DFT results

Q: What does EAM (force field) give for the (001) surface of Ta2Al (I41/amd) (19.4 Å film)?
A: The surface energy is 1.11 J/m2.

Task: estimate the r²SCAN result for DyCuOSe (P4/nmm, tetragonal) (remark: not the ground state).
Answer: net spin moment 1.25 μB/atom

Q: What does RS-DDH give for Li2NiO3 (C2/m, monoclinic)?
A: The calculated maximum bandgap in the neighbourhood of the Fermi energy is 2.908 eV and the calculated HOMO-LUMO gap is 2.908 eV.

Q: What does HSE give for neutral V_As (site 2 of 2) in ordered GaAs0.75Sb0.25 (Pmm2, orthorhombic) (32-atom cell, from the pure elements) (remark: doubtful: it includes the strain energy of another functional's geometry)?
A: The ΔEf is 3.61 eV.

Task: estimate the HSE result for the (001) surface of CsYbI3 (Pnma) (8.3 Å film) (remark: 4f levels left out).
Answer: calculated minimum direct band gap 4.830 eV

Q: What does HSE06+D3 give for ordered ZrS1.75Se0.25 (Cm, monoclinic)?
A: The average volume per atom is 23.7 Å^3/atom.

Q: What does HSE give for a (10-10)-oriented surface of Sc3Pt2Sn3 (P-62m, hexagonal) (12.8 Å film)?
A: The electronic density of states near the Fermi level (within about 0.2 eV) is 0.403 states/eV per atom.

Task: estimate the r²SCAN result for neutral Cu_Au in AuCu4Si (C2/m, monoclinic) (24-atom cell).
Answer: mean radial displacement of the defect's first coordination shell (positive outward) -0.066 Å and largest atomic shift in the host crystal 0.157 Å

Task: estimate the GGA-PBEsol result for a (0 0 1)-oriented surface of YRe4Si2 (P42/mnm, tetragonal) (10.3 Å film).
Answer: calculated VBM–CBM gap 0.00 eV

Task: estimate the r²SCAN result for TaAgPt3 (Cm, monoclinic).
Answer: average distance between Ag and its 12 nearest neighbours 2.831 Å and average distance between Pt and its 12 nearest neighbours 2.824 Å

Task: estimate the DFT-LDA result for As_Si in V3C2Si (P63/mmc, hexagonal) (1 in 8) (remark: doubtful: it includes the strain energy of another functional's geometry).
Answer: substitution energy E_sub 0.47 eV

Q: What does r²SCAN give for Hf3Rh2NiInAl2 (Cm)?
A: The electronic density of states near the Fermi level (within about 0.4 eV) is 0.449 states/eV per atom.